Computed values

## B diffusion along the Σ11 (113)[1-10] symmetric tilt grain boundary in bcc Mo
DFT-r2SCAN results
remark: this method missed its lab check
ΔE_seg (reference: most stable solute site in bulk Mo, negative = segregation favored): -3.75 eV